| crystal | space group | case | method | remark | isotropic ¹³C hyperfine coupling constant [MHz] | ¹³C anisotropic hyperfine parameter b (A∥ = a + 2b) [MHz] |
|---|---|---|---|---|---|---|
| 4H-carborundum | P6$_{3}$mc | ($\mathrm{B_{Si}}$–$\mathrm{Ge_{Si}}$) defect complex, 4H polytype, charge 0, spin 1/2, on the hexagonal site of Si and the hexagonal site of Si, about C1 symmetry, nucleus: C with 4 Si at 1.88 to 1.89 Å, 2.96 Å from the atom with the most spin | r²SCAN on HSE06 geometries | in a test radical the isotropic part was over 25% off the all-electron value | 15.5 | 5.03 |